{"formula": "SrSF", "sg": "C2/m, No. 12", "xc": "SOGGA", "static εr": 9.5}
{"formula": "PbCaBa₂Te₄", "sg": "P2/m, No. 10", "xc": "rSCAN", "remark": "doubtful", "harmonic average of the effective mass of holes over crystal directions [m0]": 0.621}
{"formula": "NaK₂H₂F", "sg": "Cm, No. 8", "case": "-1.2% biaxial strain in the (001) plane", "xc": "HSE", "calculated direct band gap [eV]": 4.651}
{"formula": "CrNi", "sg": "Pmma, No. 51", "xc": "PBEsol+DMFT", "calculated energy band gap [eV]": 0.00}
{"formula": "MgAuIn", "sg": "F-43m", "xc": "LDA", "lowest q = 0 optical phonon frequency ν_opt (minus sign if imaginary) [cm^-1]": 135.5}
{"formula": "Ti₂SrKO₆", "sg": "P4/mmm, No. 123", "xc": "SevenNet-0 (machine-learned potential)", "E_form [eV per atom]": -2.74}
{"formula": "BaSrPtZn", "sg": "R3m", "xc": "r2SCAN+D3(BJ)-ATM", "V/N [Å³/atom]": 34.7}
{"formula": "Sn₄PbSeTe₄", "sg": "I4mm, No. 107", "case": "+1% biaxial strain in the (100) plane", "xc": "r2SCANh", "V/N [Å³/atom]": 32.7}
{"formula": "NbTa₂GeSi₅", "sg": "C2, No. 5", "xc": "LAK", "remark": "doubtful: it includes the strain energy of another functional's geometry", "E_form [eV per atom]": -0.33}
{"formula": "ordered K₀.₂₅Rb₀.₇₅SrBi", "sg": "I4mm, No. 107", "case": "+3.6% biaxial strain in the (001) plane, other dimensions held", "xc": "r²SCAN", "lowest q = 0 optical phonon frequency ν_opt (minus sign if imaginary) [cm^-1]": 12.72}
{"formula": "LaCoNiP2", "sg": "I-4m2", "case": "+2% biaxial strain in the (001) plane", "xc": "PET-OMat-S (machine-learned potential)", "lowest q = 0 optical phonon frequency ν_opt (minus sign if imaginary) [cm^-1]": 113.9}
{"formula": "CoTiSi", "sg": "P-62m, No. 189", "case": "+2.4% uniaxial strain along [11-20]", "xc": "PET-MAD-S 1.6 (machine-learned potential)", "V/N [Å³/atom]": 12.8}
{"formula": "CuRbC₂", "sg": "P4/mmm, No. 123", "xc": "SG4", "static εr": 7.3}
{"formula": "ZnBeSi₂Sb₂P₂", "sg": "C2, No. 5", "xc": "r²SCAN", "harmonic average of the effective mass of holes over crystal directions [m0]": 0.206, "arithmetic mean of the Voigt and Reuss shear moduli [GPa]": 49.66, "Hill Young's modulus EH [GPa]": 121.8, "highest Gamma-point phonon wavenumber of the calculated cell [cm^-1]": 502.1, "energy of mixing ΔE_mix (reference states: BeZnSi₂P₄ and BeZnSi₂Sb₄, both in space group I-4) [meV atom⁻¹]": 84.07, "Poisson's ratio (Hill)": 0.226}
{"formula": "Au₂LaSrP₂", "sg": "P-3m1, No. 164", "xc": "vdW-DF3-opt2", "E_form [eV per atom]": -1.00}
{"formula": "Al₃Ga₂InAs₄Sb₂", "sg": "Cm, No. 8", "case": "-3% uniaxial strain along [100]", "xc": "GGA-PBEsol", "remark": "without LO-TO splitting", "highest-frequency Γ mode without LO–TO splitting [cm^-1]": 359}